DFT results

Q: What does scalar-relativistic r²SCAN give for a pair of neutral He and Fe atoms in vacuum (lowest electronic state found, the interaction energy over the bare nuclei's repulsion) (remark: not checked against measurements)?
A: The φ(r = 2 Å) is 0.00100, the φ(r = 2.2 Å) is 0.000738, the φ(r = 2.4 Å) is 0.000542, the φ(r = 2.6 Å) is 0.000392, the φ(r = 2.8 Å) is 0.000280 and the φ(r = 3 Å) is 0.000198.

Q: What does scalar-relativistic r²SCAN give for a pair of neutral Nb and Ba atoms in vacuum (lowest electronic state found, the interaction energy over the bare nuclei's repulsion) (remark: not checked against measurements)?
A: The φ(r = 1.4 Å) is 0.00226, the φ(r = 1.5 Å) is 0.00159, the φ(r = 1.6 Å) is 0.00110, the φ(r = 1.8 Å) is 0.000473, the φ(r = 2 Å) is 0.000161 and the φ(r = 2.2 Å) is 1.6e-06.

Q: What does scalar-relativistic r²SCAN give for a pair of neutral Te and Pt atoms in vacuum (lowest electronic state found, the interaction energy over the bare nuclei's repulsion) (remark: not checked against measurements; lacks spin-orbit coupling, which matters here)?
A: The φ(r = 2 Å) is -6.07e-05 and the φ(r = 2.2 Å) is -0.000139.

Q: What does scalar-relativistic r²SCAN give for a pair of neutral Fe and Os atoms in vacuum (lowest electronic state found, the interaction energy over the bare nuclei's repulsion) (remark: not checked against measurements; lacks spin-orbit coupling, which matters here)?
A: The φ(r = 1 Å) is 0.00463, the φ(r = 1.1 Å) is 0.00297, the φ(r = 1.2 Å) is 0.00185, the φ(r = 1.3 Å) is 0.00110, the φ(r = 1.4 Å) is 0.000623 and the φ(r = 1.5 Å) is 0.000321.

Q: What does scalar-relativistic r²SCAN give for a pair of neutral Al and Sr atoms in vacuum (lowest electronic state found, the interaction energy over the bare nuclei's repulsion) (remark: not checked against measurements)?
A: The φ(r = 0.2 Å) is 0.262, the φ(r = 0.25 Å) is 0.204, the φ(r = 0.3 Å) is 0.159, the φ(r = 0.35 Å) is 0.127, the φ(r = 0.4 Å) is 0.104 and the φ(r = 0.45 Å) is 0.0866.

Task: estimate the scalar-relativistic r²SCAN result for a pair of neutral Be and Cl atoms in vacuum (lowest electronic state found, the interaction energy over the bare nuclei's repulsion) (remark: not checked against measurements).
Answer: φ(r = 1.3 Å) 0.00151, φ(r = 1.4 Å) -0.00216 and φ(r = 1.5 Å) -0.00474

Task: estimate the scalar-relativistic r²SCAN result for a pair of neutral B and Mo atoms in vacuum (lowest electronic state found, the interaction energy over the bare nuclei's repulsion) (remark: not checked against measurements).
Answer: φ(r = 0.125 Å) 0.402, φ(r = 0.15 Å) 0.349, φ(r = 0.2 Å) 0.272, φ(r = 0.25 Å) 0.221, φ(r = 0.3 Å) 0.178 and φ(r = 0.35 Å) 0.142

Task: estimate the scalar-relativistic r²SCAN result for an isolated pair of neutral Ti and Hg atoms (lowest electronic state found, the interaction energy over the bare nuclei's repulsion) (remark: not checked against measurements).
Answer: φ(r = 0.7 Å) 0.0204, φ(r = 0.8 Å) 0.0138 and φ(r = 0.9 Å) 0.00953

Task: estimate the scalar-relativistic r²SCAN result for a pair of neutral Zr and Pd atoms in vacuum (lowest electronic state found, the interaction energy over the bare nuclei's repulsion) (remark: not checked against measurements).
Answer: φ(r = 0.3 Å) 0.123, φ(r = 0.35 Å) 0.0983, φ(r = 0.4 Å) 0.0788, φ(r = 0.45 Å) 0.0624, φ(r = 0.5 Å) 0.0503 and φ(r = 0.6 Å) 0.0343

Q: What does scalar-relativistic r²SCAN give for a pair of neutral P and Ti atoms in vacuum (lowest electronic state found, the interaction energy over the bare nuclei's repulsion) (remark: not checked against measurements)?
A: The φ(r = 0.45 Å) is 0.0930, the φ(r = 0.5 Å) is 0.0773, the φ(r = 0.6 Å) is 0.0557 and the φ(r = 0.7 Å) is 0.0419.

Task: estimate the scalar-relativistic r²SCAN result for a pair of neutral Li and Y atoms in vacuum (lowest electronic state found, the interaction energy over the bare nuclei's repulsion) (remark: not checked against measurements).
Answer: φ(r = 2.4 Å) -0.000486

Task: estimate the scalar-relativistic r²SCAN result for a pair of neutral Sr and Rh atoms in vacuum (lowest electronic state found, the interaction energy over the bare nuclei's repulsion) (remark: not checked against measurements).
Answer: φ(r = 0.7 Å) 0.0239, φ(r = 0.8 Å) 0.0167, φ(r = 0.9 Å) 0.0113, φ(r = 1 Å) 0.00757, φ(r = 1.1 Å) 0.00506 and φ(r = 1.2 Å) 0.00337

Q: What does scalar-relativistic r²SCAN give for an isolated pair of neutral O and Ir atoms (lowest electronic state found, the interaction energy over the bare nuclei's repulsion) (remark: not checked against measurements; lacks spin-orbit coupling, which matters here)?
A: The φ(r = 0.8 Å) is 0.0136, the φ(r = 0.9 Å) is 0.00855, the φ(r = 1 Å) is 0.00524, the φ(r = 1.1 Å) is 0.00297, the φ(r = 1.2 Å) is 0.00140 and the φ(r = 1.3 Å) is 0.000355.

Q: What does scalar-relativistic r²SCAN give for an isolated pair of neutral Zn and Cs atoms (lowest electronic state found, the interaction energy over the bare nuclei's repulsion) (remark: not checked against measurements)?
A: The φ(r = 0.3 Å) is 0.124, the φ(r = 0.35 Å) is 0.0974, the φ(r = 0.4 Å) is 0.0782, the φ(r = 0.45 Å) is 0.0619, the φ(r = 0.5 Å) is 0.0494 and the φ(r = 0.6 Å) is 0.0330.

Q: What does scalar-relativistic r²SCAN give for a pair of neutral Fe and Pt atoms in vacuum (lowest electronic state found, the interaction energy over the bare nuclei's repulsion) (remark: not checked against measurements; lacks spin-orbit coupling, which matters here)?
A: The φ(r = 1 Å) is 0.00495, the φ(r = 1.1 Å) is 0.00329, the φ(r = 1.2 Å) is 0.00218, the φ(r = 1.3 Å) is 0.00142, the φ(r = 1.4 Å) is 0.000886 and the φ(r = 1.5 Å) is 0.000501.

Task: estimate the scalar-relativistic r²SCAN result for a pair of neutral Tc and Ag atoms in vacuum (lowest electronic state found, the interaction energy over the bare nuclei's repulsion) (remark: not checked against measurements; r2SCAN's free Tc atom has a configuration that isn't the lowest in CCSD(T)).
Answer: φ(r = 1.1 Å) 0.00490, φ(r = 1.2 Å) 0.00344, φ(r = 1.3 Å) 0.00242, φ(r = 1.4 Å) 0.00171, φ(r = 1.5 Å) 0.00120 and φ(r = 1.6 Å) 0.000819

Task: estimate the scalar-relativistic r²SCAN result for an isolated pair of neutral Mn and Cu atoms (lowest electronic state found, the interaction energy over the bare nuclei's repulsion) (remark: not checked against measurements).
Answer: φ(r = 2 Å) -0.000243 and φ(r = 2.2 Å) -0.000367

Task: estimate the scalar-relativistic r²SCAN result for a pair of neutral Mo and Pd atoms in vacuum (lowest electronic state found, the interaction energy over the bare nuclei's repulsion) (remark: not checked against measurements).
Answer: φ(r = 0.3 Å) 0.122, φ(r = 0.35 Å) 0.0979, φ(r = 0.4 Å) 0.0775, φ(r = 0.45 Å) 0.0616, φ(r = 0.5 Å) 0.0500 and φ(r = 0.6 Å) 0.0343

Task: estimate the scalar-relativistic r²SCAN result for a pair of neutral Li and Cu atoms in vacuum (lowest electronic state found, the interaction energy over the bare nuclei's repulsion) (remark: not checked against measurements).
Answer: φ(r = 0.7 Å) 0.0357, φ(r = 0.8 Å) 0.0240, φ(r = 0.9 Å) 0.0161, φ(r = 1 Å) 0.0109, φ(r = 1.1 Å) 0.00735 and φ(r = 1.2 Å) 0.00487

Q: What does scalar-relativistic r²SCAN give for an isolated pair of neutral Br and Os atoms (lowest electronic state found, the interaction energy over the bare nuclei's repulsion) (remark: not checked against measurements)?
A: The φ(r = 0.8 Å) is 0.0115, the φ(r = 0.9 Å) is 0.00799 and the φ(r = 1 Å) is 0.00554.

Task: estimate the scalar-relativistic r²SCAN result for a pair of neutral Na and Ga atoms in vacuum (lowest electronic state found, the interaction energy over the bare nuclei's repulsion) (remark: not checked against measurements).
Answer: φ(r = 1.6 Å) 0.00177, φ(r = 1.8 Å) 0.00101, φ(r = 2 Å) 0.000515, φ(r = 2.2 Å) 0.000122, φ(r = 2.4 Å) -0.000134 and φ(r = 2.6 Å) -0.000287

Task: estimate the scalar-relativistic r²SCAN result for an isolated pair of neutral S and Pt atoms (lowest electronic state found, the interaction energy over the bare nuclei's repulsion) (remark: not checked against measurements).
Answer: φ(r = 0.7 Å) 0.0222, φ(r = 0.8 Å) 0.0154 and φ(r = 0.9 Å) 0.0105

Q: What does scalar-relativistic r²SCAN give for an isolated pair of neutral Re and Hg atoms (lowest electronic state found, the interaction energy over the bare nuclei's repulsion) (remark: not checked against measurements; lacks spin-orbit coupling, which matters here)?
A: The φ(r = 1.2 Å) is 0.00188, the φ(r = 1.3 Å) is 0.00134, the φ(r = 1.4 Å) is 0.000961, the φ(r = 1.5 Å) is 0.000692, the φ(r = 1.6 Å) is 0.000497 and the φ(r = 1.8 Å) is 0.000253.

Task: estimate the scalar-relativistic r²SCAN result for a pair of neutral Al and Ta atoms in vacuum (lowest electronic state found, the interaction energy over the bare nuclei's repulsion) (remark: not checked against measurements; lacks spin-orbit coupling, which matters here).
Answer: φ(r = 0.9 Å) 0.0116, φ(r = 1 Å) 0.00836, φ(r = 1.1 Å) 0.00593, φ(r = 1.2 Å) 0.00419, φ(r = 1.3 Å) 0.00294 and φ(r = 1.4 Å) 0.00206